Formula  Symmetry  Case  Method  Remark  net magnetic moment μ [Bohr magnetons per atom]
Co3Ni  I4/mmm, No. 139  uniaxially strained by +2% along [110]  DFT (PBEsol)  -  1.40
Mo2Co5Rh  Amm2  +3% biaxial strain in the (010) plane, other dimensions held  HSE03  -  1.02
RbFeCl3  Pm-3m  -  DFT (PBEsol)  -  0.00
YCo2In  P63/mmc  -  DFT-LDA  -  0.37
KErO2  R-3m, No. 166  uniaxially strained by +1.6% along [0001], zero transverse strain  DFT (PBEsol)  -  0.75
Zn2CrS4  I-42m, No. 121  -  rev-vdW-DF2  -  0.29
Fe2Pt2PdMn2Ni  C2/m, No. 12  -  DFT (PBEsol)  -  1.71
AuCuFe2O4  P-6m2, No. 187  -  SCAN+rVV10  -  1.24
GdCoPb5  P4/mmm, No. 123  (001) plane strained biaxially by +2%, remaining dimensions unchanged  HSE06 hybrid DFT  -  1.29
NbVTi2O8  C222, No. 21  -  LAK  -  0.17
Rh2CoIn  I4/mmm  -  r2SCAN meta-GGA  doubtful: the cell isn't fully relaxed  0.74
Fe4Pd3  I4/mmm, No. 139  -  r2SCAN meta-GGA  -  1.87
CoAg  R-3m, No. 166  at a pressure of 6 GPa  HSE06 hybrid DFT  -  1.00
TiMnFe2  P4/mmm, No. 123  -  DFT (PBEsol)  -  0.81
Mn2Co3NiAu2N  Fmm2, No. 42  (001) plane strained biaxially by -2.25%, remaining dimensions unchanged  HSEsol  -  1.53
W2CrTe4Se2  P3m1  spins ferromagnetic  BEEF-vdW  -  0.23
CaFe4Sb12  Im-3  -  DFT (PBEsol)  -  0.11
W3VS6Se2  P3m1, No. 156  at a pressure of 2 GPa  HSE03  -  0.08
WCrSi3C5  P3m1, No. 156  keeping the WTiSi3C5 lattice  GAM  -  0.20
Fe3Te4  C2/m, No. 12  -  DFT (PBEsol)  not the ground state  0.52
Ti2Co4CuRh  P4/mmm, No. 123  at a pressure of 5 GPa  DFT (PBEsol)  -  0.11
Fe2IrZn  Cmmm, No. 65  120° spin-spiral state  DFT (PBEsol)  -  0.00
Na2BiFeO4  P2/m, No. 10  -  CAM-B3LYP  -  0.00
FeGa  Pm-3m  -  v2-sregTM  -  0.34